Simulation summary

When amorphous germanium-antimony-selenium (7 at.% Ge, 24 at.% Sb and 69 at.% Se) is calculated with r2SCAN with HSE06's shift (remark: a learned potential made the glass; this method failed a lab check: Tauc gap, between like materials), the theoretical optical band gap (Tauc) is 1.285 eV.

When amorphous Zr-Ba-Nb-O (cation ratio Zr:Ba:Nb = 69:16:15) is calculated with r2SCAN with HSE06's shift (remark: a learned potential made the glass), the theoretical optical band gap (Tauc) is 4.609 eV and the refractive index at 633 nm is 2.117.

When amorphous germanium-selenium (11 at.% Ge and 89 at.% Se) is calculated with r2SCAN with HSE06's shift (remark: a learned potential made the glass; this method failed a lab check: Tauc gap, between like materials), the theoretical optical band gap (Tauc) is 1.613 eV.

When amorphous Si-doped In2O3 (20 cation % Si) is calculated with r2SCAN with HSE06's shift (remark: a learned potential made the glass), the theoretical optical band gap (Tauc) is 2.492 eV and the refractive index at 633 nm is 1.990.